In0.4375Ga0.5625As/Al0.375Ga0.625As0.75Sb0.25 on GaAs(001) by HSE06 + spin-orbit coupling → conduction band discontinuity ΔEc (positive if higher in Al₀.₃₇₅Ga₀.₆₂₅As₀.₇₅Sb₀.₂₅) 0.692 eV, valence band discontinuity ΔEv (positive if higher in In₀.₄₃₇₅Ga₀.₅₆₂₅As) -0.0643 eV, calculated band gap of In₀.₄₃₇₅Ga₀.₅₆₂₅As 0.784 eV, calculated band gap of Al₀.₃₇₅Ga₀.₆₂₅As₀.₇₅Sb₀.₂₅ 1.41 eV
In0.5Al0.375Ga0.125As/In0.25Ga0.75As0.25Sb0.75 on InP(001) by HSE06 + spin-orbit coupling → conduction band discontinuity ΔEc (positive if higher in In₀.₂₅Ga₀.₇₅As₀.₂₅Sb₀.₇₅) 0.135 eV, valence band discontinuity ΔEv (positive if higher in In₀.₅Al₀.₃₇₅Ga₀.₁₂₅As) -0.926 eV, calculated band gap of In₀.₅Al₀.₃₇₅Ga₀.₁₂₅As 1.19 eV, calculated band gap of In₀.₂₅Ga₀.₇₅As₀.₂₅Sb₀.₇₅ 0.403 eV
Zn₀.₅Hg₀.₅Se/AlP₀.₁₈₇₅As₀.₈₁₂₅ interface, coherently strained to (110)-oriented In₀.₂₅Ga₀.₇₅As by HSE06 + spin-orbit coupling (remark: this method failed a lab check: barrier for electrons) → conduction band discontinuity ΔEc (positive if higher in AlP0.1875As0.8125) 1.03 eV
In0.5Ga0.5As0.0625Sb0.9375/In0.0625Al0.9375As0.25Sb0.75 on In0.125Al0.875Sb(001) by HSE06 + spin-orbit coupling → conduction band discontinuity ΔEc (positive if higher in In₀.₀₆₂₅Al₀.₉₃₇₅As₀.₂₅Sb₀.₇₅) 0.538 eV, valence band discontinuity ΔEv (positive if higher in In₀.₅Ga₀.₅As₀.₀₆₂₅Sb₀.₉₃₇₅) 0.468 eV, calculated band gap of In₀.₅Ga₀.₅As₀.₀₆₂₅Sb₀.₉₃₇₅ 0.239 eV, calculated band gap of In₀.₀₆₂₅Al₀.₉₃₇₅As₀.₂₅Sb₀.₇₅ 1.25 eV
CdTe/Zn₀.₁₈₇₅Cd₀.₂₅Mg₀.₅₆₂₅Te interface, coherently strained to (001)-oriented CdTe by HSE06 + spin-orbit coupling → conduction band discontinuity ΔEc (positive if higher in Zn₀.₁₈₇₅Cd₀.₂₅Mg₀.₅₆₂₅Te) 0.584 eV, valence band discontinuity ΔEv (positive if higher in CdTe) 0.307 eV, calculated band gap of CdTe 1.27 eV, calculated band gap of Zn₀.₁₈₇₅Cd₀.₂₅Mg₀.₅₆₂₅Te 2.16 eV
In₀.₆₈₇₅Al₀.₁₈₇₅Ga₀.₁₂₅As/Al₀.₄₃₇₅In₀.₅₆₂₅As interface, coherently strained to (001)-oriented InP by HSE06 + spin-orbit coupling → conduction band discontinuity ΔEc (positive if higher in Al0.4375In0.5625As) 0.328 eV, valence band discontinuity ΔEv (positive if higher in In₀.₆₈₇₅Al₀.₁₈₇₅Ga₀.₁₂₅As) 0.170 eV, calculated band gap of In₀.₆₈₇₅Al₀.₁₈₇₅Ga₀.₁₂₅As 0.794 eV, calculated band gap of Al0.4375In0.5625As 1.29 eV
NaSbO₃/AgTaO₃ interface, coherently strained to (001)-oriented SrHf₀.₂₅Ti₀.₇₅O₃ by a dielectric-dependent hybrid + spin-orbit coupling (remark: this method failed a lab check: barrier for electrons) → conduction band discontinuity ΔEc (positive if higher in AgTaO₃) 1.49 eV
In0.25Ga0.75As0.1875Sb0.8125/In0.25Al0.75As0.125Sb0.875 on GaSb(001) by HSE06 + spin-orbit coupling → conduction band discontinuity ΔEc (positive if higher in In₀.₂₅Al₀.₇₅As₀.₁₂₅Sb₀.₈₇₅) 0.764 eV, valence band discontinuity ΔEv (positive if higher in In₀.₂₅Ga₀.₇₅As₀.₁₈₇₅Sb₀.₈₁₂₅) 0.276 eV, calculated band gap of In₀.₂₅Ga₀.₇₅As₀.₁₈₇₅Sb₀.₈₁₂₅ 0.335 eV, calculated band gap of In₀.₂₅Al₀.₇₅As₀.₁₂₅Sb₀.₈₇₅ 1.37 eV
GaSb₀.₉₃₇₅As₀.₀₆₂₅/InAs interface, coherently strained to (001)-oriented In₀.₉₆₂₅Ga₀.₀₃₇₅P by HSE06 + spin-orbit coupling → conduction band discontinuity ΔEc (positive if higher in InAs) -1.00 eV, valence band discontinuity ΔEv (positive if higher in GaSb0.9375As0.0625) 0.650 eV, calculated band gap of GaSb0.9375As0.0625 0.671 eV, calculated band gap of InAs 0.317 eV
GaSb₀.₇₅As₀.₂₅/AlAs interface, coherently strained to (110)-oriented In₀.₃₁₂₅Ga₀.₆₈₇₅As by HSE06 + spin-orbit coupling → conduction band discontinuity ΔEc (positive if higher in AlAs) 0.0601 eV, valence band discontinuity ΔEv (positive if higher in GaSb0.75As0.25) 1.36 eV, calculated band gap of GaSb0.75As0.25 0.475 eV, calculated band gap of AlAs 1.90 eV
ZnS0.25Te0.75/MgS on ZnSe0.55Te0.45(001) by HSE06 + spin-orbit coupling → conduction band discontinuity ΔEc (positive if higher in MgS) 0.277 eV, valence band discontinuity ΔEv (positive if higher in ZnS₀.₂₅Te₀.₇₅) 2.23 eV, calculated band gap of ZnS₀.₂₅Te₀.₇₅ 1.82 eV, calculated band gap of MgS 4.32 eV
Ga₀.₈₇₅In₀.₁₂₅Sb/In₀.₀₆₂₅Al₀.₉₃₇₅As₀.₅Sb₀.₅ interface, coherently strained to (001)-oriented GaSb by HSE06 + spin-orbit coupling → conduction band discontinuity ΔEc (positive if higher in In₀.₀₆₂₅Al₀.₉₃₇₅As₀.₅Sb₀.₅) 0.252 eV, valence band discontinuity ΔEv (positive if higher in Ga0.875In0.125Sb) 0.647 eV, calculated band gap of In₀.₀₆₂₅Al₀.₉₃₇₅As₀.₅Sb₀.₅ 1.35 eV
Ge0.875Sn0.125/Si0.875Sn0.125 on Ge(001) by HSE06 + spin-orbit coupling → conduction band discontinuity ΔEc (positive if higher in Si₀.₈₇₅Sn₀.₁₂₅) -0.403 eV, valence band discontinuity ΔEv (positive if higher in Ge₀.₈₇₅Sn₀.₁₂₅) 0.654 eV
In₀.₆₂₅Ga₀.₃₇₅As₀.₆₈₇₅P₀.₃₁₂₅/Al₀.₆₈₇₅In₀.₃₁₂₅As interface, coherently strained to (001)-oriented InP by HSE06 + spin-orbit coupling → conduction band discontinuity ΔEc (positive if higher in Al0.6875In0.3125As) 0.702 eV, valence band discontinuity ΔEv (positive if higher in In₀.₆₂₅Ga₀.₃₇₅As₀.₆₈₇₅P₀.₃₁₂₅) 0.197 eV, calculated band gap of In₀.₆₂₅Ga₀.₃₇₅As₀.₆₈₇₅P₀.₃₁₂₅ 0.810 eV, calculated band gap of Al0.6875In0.3125As 1.71 eV
Ge/GaSb₀.₅₆₂₅As₀.₄₃₇₅ interface, coherently strained to (110)-oriented In₀.₂₅Al₀.₁₂₅Ga₀.₆₂₅As by HSE06 + spin-orbit coupling (remark: this method failed a lab check: barrier for electrons) → conduction band discontinuity ΔEc (positive if higher in GaSb0.5625As0.4375) 0.372 eV
AlSb/AlSb₀.₅As₀.₅ interface, coherently strained to (001)-oriented GaSb by HSE06 + spin-orbit coupling → conduction band discontinuity ΔEc (positive if higher in AlSb0.5As0.5) -0.336 eV, valence band discontinuity ΔEv (positive if higher in AlSb) 0.200 eV, calculated band gap of AlSb 1.46 eV, calculated band gap of AlSb0.5As0.5 1.32 eV